r2SCAN meta-GGA gives a (0001)-oriented surface of Ca3Pt2 (No. 148) a surface energy σ of 0.79 J m-2.
r²SCAN+rVV10 predicts that a (130)-oriented surface of K2MgTe2 (No. 72) has a surface energy σ of 0.30 J m-2.
r2SCAN meta-GGA predicts that a (0001)-oriented surface of La6MoO12 (No. 148) has a surface energy σ of 0.68 J m-2.
r2SCAN meta-GGA predicts that a (061)-oriented surface of Dy2Au3Ga5 (No. 36) has a surface energy σ of 1.18 J m-2.
r2SCAN meta-GGA predicts that the (21-31) surface of Ce2Co15Ga2 (R-3m) has a surface energy σ of 2.00 J m-2.
r²SCAN+rVV10 gives the (110) surface of NaRh4As12 (Im-3) a surface energy σ of 1.27 J m-2.
r2SCAN meta-GGA gives a (112)-oriented surface of Cu5S4 (No. 121) a surface energy σ of 0.47 J m-2.
r2SCAN meta-GGA predicts that the (210) surface of CaRh2Sn (Fm-3m) has a surface energy σ of 1.20 J m-2.
r2SCAN meta-GGA gives a (11-23)-oriented surface of PmAg3Te3 (No. 148) a surface energy σ of 0.24 J m-2.
r2SCAN meta-GGA predicts that a (010)-oriented surface of Ag2HgSnSeS3 (No. 8) has a surface energy σ of 0.34 J m-2.
r2SCAN meta-GGA predicts that the (100) surface of BaPdSi (P213) has a surface energy σ of 0.97 J m-2.
r2SCAN meta-GGA predicts that a (010)-oriented surface of MoAl4 (No. 8) has a surface energy σ of 1.60 J m-2.